DFT results

According to r²SCAN+U+rVV10, CsYMnI6 (P312) has a formation energy of -1.37 eV/atom. According to DFT-r2SCAN, Ta6VMo5 (Immm) has a plasma frequency of 5.24 eV, a rms Fermi velocity of 5.37 ×10⁵ m/s, a resistivity times mean free path of 10.5 ×10⁻¹⁶ Ω m², a lowest plasma frequency of 5.09 eV, a highest plasma frequency of 5.44 eV and a resistivity times mean free path along best axis of 9.68 ×10⁻¹⁶ Ω m². According to r²SCAN+rVV10, Bi2CdF12 (P-1) has a mean Bader basin volume (Bi) of 11.7 Å³, a mean Bader basin volume (Cd) of 14.1 Å³ and a mean Bader basin volume (F) of 14.8 Å³. At the DFT-HSE06 level, Ra3TcO6 (C2/m) shows a sizes of the largest moments within atomic spheres (Tc) of 0.53 μB.